[r²SCAN] amorphous oxide of Ga and Zn in the atomic ratio 5:1, Ga atom (with a share of the trapped electrons; neighbours O at 1.84, 1.97 and 1.98 Å; nearest metal Ga at 2.41 Å; 3.88 Å from the defect) at interstitial H (charge -1; as a hydroxyl; nearest metals Ga at 2.4 Å, Ga at 2.6 Å, Ga at 2.7 Å, Zn at 3.0 Å and Ga at 3.2 Å) (remark: not checked against measurements; a learned potential made the glass; metals trap two of the electrons; without the cell's charged background, about 0.2 eV higher per unit of positive charge; with the core hole its sign may differ): ΔEB(Ga 1s, initial state) with respect to the pristine-film Ga average = -0.08 eV, initial-state Ga 1s core-level binding energy shift relative to the same atom in the defect-free structure = -0.32 eV